DFT results

Task: estimate the r2SCAN result for Al replacing Ge (Al_Ge) (site 2 of 2) in Ge5HfN8 [No. 82] (on 1 of 10 sublattice sites).
Answer: M_tot per cell 0.999 μ_B and maximum local spin moment 0.070 μ_B

Q: What does r2SCAN+rVV10 give for neutral interstitial N (N_i) in B6PN5 [No. 157] (36-atom simulation cell)?
A: The M_tot per cell is 1 μ_B and the maximum local spin moment is 0.255 μ_B.

Q: What does PBE give for neutral antisite Li on the Ta sublattice (Li_Ta) in ordered LiTa0.5Nb0.5O3 [No. 146] (40-atom simulation cell)?
A: The M_tot per cell is 4 μ_B and the maximum local spin moment is 1.055 μ_B.

Task: estimate the PBEsol result for a neutral vacancy on the F sublattice (V_F) (site 2 of 2) in RbBF4 [No. 63] (36-atom simulation cell).
Answer: M_tot per cell 1 μ_B and maximum local spin moment 0.127 μ_B